| compound | space group | theory | result |
|---|---|---|---|
| hexagonal BaSnGe | P6₃/mmc, hexagonal | DFT (r2SCAN) | plasma energy ħω_p 1.17 eV; rms band velocity at the Fermi level 4.09 ×10⁵ m/s; ρ·λ 156 ×10⁻¹⁶ Ω m²; minimum plasma frequency 0.98 eV; largest intraband plasma frequency 1.25 eV; ρλ product along the best axis 139 ×10⁻¹⁶ Ω m² |
| tetragonal Tl₂AgCuSe₄ | I-4, tetragonal | r²SCAN+rVV10 | reflectance (λ = 450 nm) 25 %; reflectance (λ = 550 nm) 29 %; reflectance (λ = 633 nm) 33 %; reflectance (λ = 650 nm) 34 % |
| tetragonal ZrPd₅Al₄ | P4/mmm, tetragonal | DFT (r2SCAN) | main component V_zz of the EFG tensor at Zr -6.08 ×10²¹ V/m²; η_Q(Zr) 0.00; abs(C_Q) for Zr 25.9 MHz; highest zero-field quadrupole resonance frequency of the Zr nuclei 7.77 MHz |
| Ba2TeSe | R-3m | r²SCAN+rVV10 | shear modulus G 20.9 GPa; elastic modulus (E) 52.5 GPa; ν 0.26; crystal density 5.06 g/cm^3; bulk modulus under hydrostatic loading 36.2 GPa; universal anisotropic index 1.3 |
| Y4Ru2Zn | R-3m | DFT (r2SCAN) | unscreened Drude plasma frequency ħω_p 3.87 eV; smallest principal value of unscreened ħω_p 3.47 eV; lowest-energy plasmon 11.21 eV; plasmonic figure of merit −ε′/ε″ at 633 nm 0.02; fraction of incident sunlight absorbed by an opaque specimen 44 %; fraction of daylight transmitted by a 10-nm-thick film 26 % |
| rhombohedral Rb₂ScInBr₆ | R-3, rhombohedral | r²SCAN+rVV10 | number of 4p electrons per rubidium atom in filled states 6.0; centroid of the occupied Rb 4p PDOS (E_VBM = 0) -10.42 eV; number of 3d electrons per scandium atom in filled states 1.6; number of 5s electrons per indium atom in filled states 1.9; centroid of the occupied In 5s PDOS (E_VBM = 0) -2.30 eV; number of 5p electrons per indium atom in filled states 0.9 |
| tetragonal CaMo₂Si₂C | P4/mmm, tetragonal | DFT (r2SCAN) | reflectance (λ = 450 nm) 45 %; reflectance (λ = 550 nm) 55 %; reflectance (λ = 633 nm) 59 %; reflectance (λ = 650 nm) 58 % |
| rhombohedral La₈PTe₄S₃ | R-3m, rhombohedral | r²SCAN+rVV10 | main component V_zz of the EFG tensor at P 0.22 ×10²¹ V/m²; η_Q(P) 0.00; main component V_zz of the EFG tensor at S 0.25 ×10²¹ V/m²; η_Q(S) 0.62; abs(C_Q) for S 0.419 MHz; highest zero-field quadrupole resonance frequency of the S nuclei 0.223 MHz |
| triclinic C₁₀H₁₆N₂O₈ | P-1, triclinic | r²SCAN+rVV10 | n-type DOS effective mass 6.3 m_e; effective density of states in the conduction band at 300 K 3.9e+20 per cm³; energy separation to the next conduction band 0.54 eV; effective hole mass 9.5 m_e; hole DOS effective mass 10 m_e; 300 K effective density of valence-band states N_V 8.5e+20 per cm³ |
| monoclinic As₂TeSe₆ | C2/m, monoclinic | r²SCAN+rVV10 | number of 4p electrons per selenium atom in filled states 4.3; band center ε_4p − E_F of occupied Se states -2.68 eV |
| monoclinic K₂ThSnS₄ | P2/m, monoclinic | hybrid DFT (HSE06) | theoretical E_g^dir 2.18 eV; theoretical fundamental gap including spin–orbit effects 1.91 eV; theoretical lowest direct bandgap including spin-orbit interaction 2.18 eV |
| Na2Mn2Cl7 | C2/m | r²SCAN+U+rVV10 shifted to the HSE06 gap | theoretical absorption onset energy minus bandgap 0.02 eV; direct optical absorption onset E_onset at 10 μm⁻¹ 1.23 eV; ideal solar cell efficiency for a 0.5 μm thick absorber with direct absorption only 32.1 % |
| tetragonal Ta₂Tc | I4/mmm, tetragonal | DFT (r2SCAN) | ε_2^inter(3 eV) 28; ε_2^inter(5 eV) 14 |
| tetragonal BeIn₂Se₄ | I-4, tetragonal | r²SCAN+rVV10 | distance to the convex hull 1 meV atom⁻¹; cohesion energy 3.60 eV per atom; crystal density 5.25 g/cm^3 |
| tetragonal MgRhPt₂B | P4/mmm, tetragonal | DFT (r2SCAN) | main component V_zz of the EFG tensor at Mg 0.18 ×10²¹ V/m²; η_Q(Mg) 0.00; abs(C_Q) for Mg 0.853 MHz; highest zero-field quadrupole resonance frequency of the Mg nuclei 0.256 MHz; main component V_zz of the EFG tensor at Rh 1.41 ×10²¹ V/m²; η_Q(Rh) 0.00 |
| Y3Rh6Si5 | Pmmn | DFT (r2SCAN) | average net Bader charge per Y atom 1.77 e; average net Bader charge per Rh atom -1.10 e; average net Bader charge per Si atom 0.26 e |